Calculated properties

Crystal & Space group & Functional & Remark & Mixing enthalpy with respect to Fm-3m MgO and Fm-3m BaO [meV/atom] \\
\hline
Mg3BaO4 & Pm-3m & r²SCAN & doubtful: the cell and its end members may not have kept one structure & 727.5 \\
MgBa3O4 & Pm-3m & rigid-ion Morse (force field) & doubtful: the cell and its end members may not have kept one structure & 333.8 \\
BaMgO2 & P4/mmm & HSE06 & doubtful: the cell and its end members may not have kept one structure & 663.3 \\